A 2D sheet of ordered SnSe₀.₅Te₀.₅ (in-plane strain: -2.4%, biaxial) was studied in r²SCAN-L, where its strain energy equals 10.60 meV atom⁻¹ and its mean normal membrane stress (tension positive) equals -3.019 N/m.
chromium disilicide (CrSi₂) [Fddd] (+3.38% shear, axes [010] and [100]) was studied in LDA, where its strain energy equals 7.170 meV atom⁻¹ and its shear stress τ equals 5.965 GPa.
B₄N₂PSb [Cm] ((100)-plane biaxial strain: -3%, cell clamped out of plane) was studied in rev-vdW-DF2 (remark: doubtful), where its strain energy equals 28.83 meV atom⁻¹.
Within rev-vdW-DF2, magnesium indium sulfide (MgIn₂S₄) [P6₃mc] (+0.5% [11̄00] uniaxial strain) is found to have a strain energy of 0.092 meV atom⁻¹ and a tension-positive uniaxial stress of 0.254 GPa.
Within r2SCAN, ordered Cs₁.₅Rb₁.₅Bi [P3m1] (ε_biax = +0.8% in the (0001) plane) is found to have a strain energy of 0.458 meV atom⁻¹ and a mean biaxial stress (tension positive) of 0.184 GPa.
Within rev-vdW-DF2, Pb₃SnS₄ [Pmm2] (uniaxially strained by +2.4% along [010], zero transverse strain) is found to have a strain energy of 3.914 meV atom⁻¹ and a tension-positive uniaxial stress of 2.063 GPa.
W10O29 [P2/m] (+2.4% shear strain between [001] and [010]) was studied in PET-OMat-S (machine-learned potential) (remark: doubtful: the cell isn't fully relaxed), where its strain energy equals 1.682 meV atom⁻¹ and its shear stress τ equals 1.545 GPa.
In5Ga3As5Sb3 [R3m] (+2.4% biaxial strain in the (0001) plane) was studied in vdW-DF3-opt2, where its strain energy equals 8.892 meV atom⁻¹ and its mean biaxial stress (tension positive) equals 2.104 GPa.